2H-SiGe, (11-20) slab, 5.9 Å film, hydrogen-capped | DFT-PBEsol (remark: doubtful: it includes the strain energy of another functional's geometry) | E_surf with the bulk solid and H2 molecules as reference states: 0.255 J m-2
4H-germanium, (0001) slab, 20.0 Å film, hydrogen-capped | PW91 (remark: doubtful: it includes the strain energy of another functional's geometry) | E_surf with the bulk solid and H2 molecules as reference states: 0.240 J m-2
4H-SiC (space group P63mc), (10-10) surface, 10.7 Å film, hydrogen-capped | DFT (LDA) (remark: doubtful: it includes the strain energy of another functional's geometry) | E_surf with the bulk solid and H2 molecules as reference states: -0.295 J m-2
Si (silicon), (001) slab, 16.3 Å film, hydrogen-capped | DFT-r2SCAN (remark: doubtful: it includes the strain energy of another functional's geometry) | E_surf with the bulk solid and H2 molecules as reference states: 0.527 J m-2